Crystal	Space group	experiment	Method	Result
gahnite (zinc aluminate)	-	refractive index 1.805 (gahnite (spinel), at 589 nm, natural mineral)	r2SCAN, of the electrons alone, at long wavelengths	refractive index 1.800; birefringence 0.000
InSi₂SCl	P3m1, trigonal	-	hybrid DFT (HSE06)	calculated least direct gap 2.22 eV
InSCl	Pmmn, orthorhombic	-	DFT (r2SCAN)	density 4.02 g/cm³; energy above competing phases 20 meV/atom; cohesive energy 3.25 eV/atom
Nb2Mo2O11	C2/m	-	a learned potential, harmonic, on a structure that the potential relaxed and DFT didn't	lowest optical phonon at Γ (negative if imaginary) by a learned potential 47 cm⁻¹; highest phonon at Γ without the LO shift by a learned potential 1022 cm⁻¹; lowest phonon among the waves that double the cell (negative if imaginary) by a learned potential 29 cm⁻¹; most imaginary phonon (negative, or 0 if there is none) by a learned potential 0 cm⁻¹; top of the phonon spectrum by a learned potential 1033 cm⁻¹; mean phonon frequency by a learned potential 405 cm⁻¹